Computed values

With r²SCAN + Boltzmann transport with electron-phonon scattering, we obtain for PtBa [P6₃/mmc] (remark: this method missed its lab check; may not be converged) a phonon-limited resistivity at 295 K (along a) of 28.5 μΩ cm, a phonon-limited resistivity at 295 K (along c) of 26.3 μΩ cm, a phonon-limited resistivity at 295 K (from the conductivity's mean over directions) of 27.7 μΩ cm and an electron mean free path at 295 K, as ρλ over the phonon-limited resistivity of 18.0 nm.
With HSE06, we obtain for a vacancy of Mo beside O on S's site in free-standing monolayer 2H-MoS2 (remark: such sites, shapes and spins missed their lab check) a Bader charge of the O atom (charge -1) of -1.00 e, a net spin moment (charge -2) of 0.0 μB, a distance from the O atom to its nearest neighbour, Mo (charge -2) of 1.87 Å and a Bader charge of the O atom (charge -2) of -1.00 e.
Calculations on an O atom (bonded to 3 Ga; 3.77 Å from the defect) at an O vacancy holding one H (charge +1; as H on metal; the missing O was bonded to 3 Ga; nearest metals Ga at 1.8 Å, Ga at 2.0 Å, Ga at 2.9 Å, Ga at 3.0 Å and Ga at 3.4 Å) in amorphous Ga₂O₃ with LAK on r²SCAN geometries (remark: such values missed their lab check; a learned potential made the glass) yield a quadrupole coupling C_Q of ¹⁷O of 4.81 MHz.
Calculations on the gas-phase reaction HfCp(OEt)3 → HfCp(OEt)2 + OEt with a collision-limit estimate on ωB97M(2)//PBE0-D3(BJ) (remark: not checked against measurements) yield a log10 of an upper bound on the high-pressure rate constant in s⁻¹ (200 °C) of -31.7, a log10 of an upper bound on the high-pressure rate constant in s⁻¹ (300 °C) of -22.6 and a log10 of an upper bound on the high-pressure rate constant in s⁻¹ (400 °C) of -16.2.
With ωB97M-V//ωB97X-D3(BJ), we obtain for GeCl(OH)₂⁻ formation by electron attachment to gas-phase GeCl₂(OH)₂ with loss of a neutral chlorine atom (remark: not checked against measurements) a thermochemical threshold energy at 0 K of 0.84 eV.
With optB88-vdW//rev-vdW-DF2, we obtain for *MoNCl₂ + *H → *MoNCl + *HCl over Mo/N-terminated β-phase Mo₂N(001) (remark: this method puts whole depositions too far uphill) a reaction energy (each species adsorbed separately) of 1.75 eV.
With rev-vdW-DF2, we obtain for the reaction acac* → CH3C(O)CHC(CH2)O* + H* on Si-terminated CoSi2(111) (acac: acetylacetonate) (remark: not checked against measurements) a reaction energy (each species adsorbed separately) of -0.35 eV.
Calculations on e + RhO(OH) → O + Rh(OH)+ + 2e (dissociative ionization, gas phase) with r²SCAN-D4//ωB97X-D3(BJ) (remark: not checked against measurements; a ground state's spin is unsure) yield a thermochemical threshold energy at 0 K of 12.86 eV.
With DD-RSH-CAM, we obtain for Ta on B's site in zinc-blende BP [F-43m] (remark: spin-orbit coupling matters here, and is left out; less sure for a partly filled d or f shell; a charge may not be stable) a transition level above valence band (+2/+1) of 0.61 eV, a transition level below conduction band (+2/+1) of 1.35 eV, a transition level above valence band (+1/0) of 0.72 eV and a transition level below conduction band (+1/0) of 1.23 eV.
With LDA, we obtain for wurtzite GaN co-doped with Be (12.5% of cation sites) and Sn (12.5% of cation sites) (unstressed single-domain crystal, disorder represented by a single Ga₃₆Be₆Sn₆N₄₈ quasirandom cell) (remark: not checked against measurements) a piezoelectric constant e33 of 0.94 C/m², a piezoelectric constant e31 of -0.49 C/m², a piezoelectric constant e15 of -0.32 C/m² and a piezoelectric constant e31,f of a clamped film of -0.74 C/m².
With scalar-relativistic r²SCAN, we obtain for a pair of neutral Zn and Mo atoms in vacuum (different orbitals for different spins, lowest state found) a net number of unpaired spins (1.3 Å apart) of 2, a net number of unpaired spins (1.4 Å apart) of 2, a net number of unpaired spins (1.5 Å apart) of 4, a net number of unpaired spins (1.6 Å apart) of 4, a net number of unpaired spins (1.8 Å apart) of 6 and a net number of unpaired spins (2 Å apart) of 6.
With transition-state theory with Eckart tunneling on PBE0-D3(BJ)//ωB97X-D3(BJ), we obtain for the gas-phase reaction of Rh(CH₂CHCH₂)(CO) with NH₃ giving the oxidative-addition product RhH(CH₂CHCH₂)(NH₂)(CO) (remark: the same calculation in ωB97M-V missed its lab check on rates; may be far slower at low pressure; the pair may be trapped as a complex) a log10 of the rate constant in cm³ molecule⁻¹ s⁻¹ (100 °C, high-pressure limit) of -17.7, a log10 of the rate constant in cm³ molecule⁻¹ s⁻¹ (200 °C, high-pressure limit) of -16.9, a log10 of the rate constant in cm³ molecule⁻¹ s⁻¹ (300 °C, high-pressure limit) of -16.3 and a log10 of the rate constant in cm³ molecule⁻¹ s⁻¹ (400 °C, high-pressure limit) of -15.9.
Calculations on the reaction O-[C3H9Si]* + Hf(NEtMe)4 → O-Hf(NEtMe)3* + [C3H9Si]NEtMe (Hf(NEtMe)4 = tetrakis(ethylmethylamido)hafnium) at a full inhibitor layer of (dimethylamino)trimethylsilane (bound by SiMe3(NMe2) + H* → SiC3H9* + C2H7N; 2.5 per nm²) on amorphous HfO2 with 6.7 OH per nm² (1.19 nm² cell, gas at 10 Pa) with transition-state theory on rev-vdW-DF2//r²SCAN+rVV10 (remark: not checked against measurements; one patch of a glass that a learned potential made; with estimated vibrations) yield a log10 of the net rate per site in s⁻¹, ignoring competing reactions (150 °C) of -34.3, a log10 of the net rate per site in s⁻¹, ignoring competing reactions (250 °C) of -28.5 and a log10 of the net rate per site in s⁻¹, ignoring competing reactions (350 °C) of -24.6.
With r²SCAN+rVV10, we obtain for a surface Si atom (bonded to 2 Si, and to P of the adsorbate; 0.4 Å below the adsorbate-free surface's top heavy atom) beside reacted PCl3 (split into P (on Si) and 3 × Cl (on Si)) on bare Si(100), with buckled dimers (p(2×2)) (coverage 0.85 per nm²) (remark: other products may be lower) a shortest bond length Si-Si of 2.30 Å, a longest bond length Si-Si of 2.35 Å and a bond length Si-P (to the adsorbate) of 2.13 Å.
Calculations on scandium-doped wurtzite AlN (4.17% of cation sites) (relaxed lattice parameters and positions (zero stress), one Al₄₆Sc₂N₄₈ SQS, no configurational averaging) with GGA-PBEsol (remark: the same calculation in r2SCAN+rVV10 missed its lab check) yield an electromechanical coupling kt² of 8.7 %.
With LAK + Landauer transport, we obtain for Sn replacing Ni at a (110) twin boundary in NiSi (MnP-type) (with 2.94 solute atoms per square nanometre) (remark: the same calculation in r2SCAN missed its lab check on pure metals' clean boundaries; the solute changed the boundary's structure; may not be converged) a specific resistance added to the clean boundary's of 0.45 fΩ m², a specific resistance of 1.63 fΩ m², a mean electron reflection probability of 49.5 % and a Landauer conductance per area of 0.3029 ×10¹⁵ S/m².